Simulation summary

| Crystal | Space group | Case | Method | Remark | Result |
|---|---|---|---|---|---|
| HfSiO4 | I41/amd | Ru on Hf's site | r2SCAN | - | nearest-neighbour Ru–O distance, charge state +2 1.96 Å; Ru off-site displacement, q = +2 0.15 Å; nearest-neighbour Ru–O distance, charge state +1 2.00 Å; Ru off-site displacement, q = +1 0.28 Å; nearest-neighbour Ru–O distance, charge state -1 2.17 Å; Ru off-site displacement, q = -1 0.00 Å |
| B-tantalum pentoxide | C2/c | Ru interstitial (Ru(i)) | r2SCAN | - | nearest-neighbour Ru–O distance, charge state +6 1.82 Å; nearest-neighbour Ru–O distance, charge state +5 1.90 Å; nearest-neighbour Ru–O distance, charge state +4 1.92 Å; nearest-neighbour Ru–O distance, charge state +3 1.99 Å; nearest-neighbour Ru–O distance, charge state +2 2.05 Å; nearest-neighbour Ru–O distance, charge state 0 2.01 Å |
| YAG garnet | - | substitutional Ru impurity at the Y site (Ru(Y)) | DD-RSH-CAM | - | nearest-neighbour Ru–O distance, charge state 0 2.09 Å; Ru off-site displacement, q = 0 0.08 Å; nearest-neighbour Ru–O distance, charge state -1 2.34 Å; Ru off-site displacement, q = -1 0.01 Å; nearest-neighbour Ru–O distance, charge state -2 2.09 Å; Ru off-site displacement, q = -2 0.97 Å |
| rhombohedral yttrium oxyfluoride | - | Ru interstitial (Ru(i)) | DD-RSH-CAM | - | nearest-neighbour Ru–O distance, charge state -2 2.14 Å |
| LiNbO3-type lithium tantalate | - | Ru interstitial (Ru(i)) | DD-RSH-CAM | - | nearest-neighbour Ru–O distance, charge state +6 1.85 Å; nearest-neighbour Ru–O distance, charge state +5 1.91 Å; nearest-neighbour Ru–O distance, charge state +4 1.94 Å; nearest-neighbour Ru–O distance, charge state +3 1.98 Å; nearest-neighbour Ru–O distance, charge state +2 2.06 Å; nearest-neighbour Ru–O distance, charge state 0 2.05 Å |
| tungsten trioxide (WO3) | P21/c | substitutional Ru impurity at the W site (Ru(W)) | DD-RSH-CAM | - | nearest-neighbour Ru–O distance, charge state -4 1.93 Å; Ru off-site displacement, q = -4 0.20 Å |
| tetragonal perovskite barium titanate | - | substitutional Ru impurity at the Ba site (Ru(Ba)) | DD-RSH-CAM | the perfect host is probably unstable at 0 K | nearest-neighbour Ru–O distance, charge state +1 1.88 Å; Ru off-site displacement, q = +1 1.03 Å; nearest-neighbour Ru–O distance, charge state 0 1.97 Å; Ru off-site displacement, q = 0 1.03 Å; nearest-neighbour Ru–O distance, charge state -1 2.02 Å; Ru off-site displacement, q = -1 1.59 Å |
| hafnium oxide (HfO2) | P42/nmc | Ru interstitial (Ru(i)) | r2SCAN | this charge state isn't settled | nearest-neighbour Ru–O distance, charge state +6 1.86 Å; nearest-neighbour Ru–O distance, charge state +5 1.91 Å; nearest-neighbour Ru–O distance, charge state +3 1.99 Å; nearest-neighbour Ru–O distance, charge state +2 2.03 Å; nearest-neighbour Ru–O distance, charge state 0 2.03 Å; nearest-neighbour Ru–O distance, charge state -1 2.11 Å |
| cubic yttrium oxide | - | Ru interstitial (Ru(i)) | HSE06 | - | nearest-neighbour Ru–O distance, charge state -2 2.01 Å |
| PZT 50/50 (Pb2ZrTiO6) | R3m | Ru interstitial (Ru(i)) | DD-RSH-CAM | this charge state isn't settled | nearest-neighbour Ru–O distance, charge state +6 1.86 Å; nearest-neighbour Ru–O distance, charge state +5 1.89 Å; nearest-neighbour Ru–O distance, charge state +4 1.90 Å; nearest-neighbour Ru–O distance, charge state +3 2.01 Å; nearest-neighbour Ru–O distance, charge state +2 2.09 Å; nearest-neighbour Ru–O distance, charge state +1 2.11 Å |
| Si2ON2 | Cmc21 | Ru on Si's site | HSE06 | - | nearest-neighbour Ru–O distance, charge state -2 1.97 Å; Ru off-site displacement, q = -2 0.40 Å; nearest-neighbour Ru–N distance, charge state -3 2.00 Å; Ru off-site displacement, q = -3 0.63 Å; nearest-neighbour Ru–N distance, charge state -4 2.06 Å; Ru off-site displacement, q = -4 0.67 Å |
| Cu2O | Pn-3m | interstitial Ru | DD-RSH-CAM | the guest may have taken a host atom's site; this charge state isn't settled | nearest-neighbour Ru–O distance, charge state +1 1.93 Å; nearest-neighbour Ru–O distance, charge state 0 1.96 Å |
| α-TeO2 | P41212 | interstitial Ru | r2SCAN | this charge state isn't settled | nearest-neighbour Ru–O distance, charge state +5 1.78 Å; nearest-neighbour Ru–O distance, charge state +4 1.93 Å; nearest-neighbour Ru–O distance, charge state +3 1.96 Å; nearest-neighbour Ru–O distance, charge state +2 2.01 Å; nearest-neighbour Ru–O distance, charge state +1 2.05 Å; nearest-neighbour Ru–O distance, charge state 0 2.08 Å |
| tetragonal zirconia | - | substitutional Ru impurity at the Zr site (Ru(Zr)) | HSE06 | - | nearest-neighbour Ru–O distance, charge state +4 1.80 Å; Ru off-site displacement, q = +4 0.19 Å; nearest-neighbour Ru–O distance, charge state +1 1.89 Å; Ru off-site displacement, q = +1 0.38 Å; nearest-neighbour Ru–O distance, charge state 0 1.91 Å; Ru off-site displacement, q = 0 0.36 Å |
| zeta-niobium pentoxide | - | Ru interstitial (Ru(i)) | DD-RSH-CAM | - | nearest-neighbour Ru–O distance, charge state +6 1.84 Å; nearest-neighbour Ru–O distance, charge state +5 1.87 Å; nearest-neighbour Ru–O distance, charge state +4 1.88 Å; nearest-neighbour Ru–O distance, charge state +3 1.96 Å; nearest-neighbour Ru–O distance, charge state +2 2.03 Å; nearest-neighbour Ru–O distance, charge state +1 2.02 Å |